| formula | space group | case | measured | theory | result |
|---|---|---|---|---|---|
| LaTiO₃ | P3m1, #156 | - | - | PBE | crystallographic density Dx 5.774 g cm⁻³; average nearest-neighbor distance 2.170 Å; unit cell dimension a 3.658 Å; cell parameter along the c axis 5.826 Å; mean bond length between the Ti site and its 4 nearest neighbours 2.079 Å |
| γ-Co₂SiO₄ | - | ε_[001] = -1%, uniaxial | unstrained Co2SiO4 (spinel, Fd-3m): density = 5.174 g/cm³ (from X-ray cell) | PBE | crystallographic density Dx 5.156 g cm⁻³; average nearest-neighbor distance 1.781 Å; min. Co–1NN distance 2.082 Å; distance from cobalt to the furthest atom in its first coordination sphere 2.106 Å; average transverse strain 0.331 % |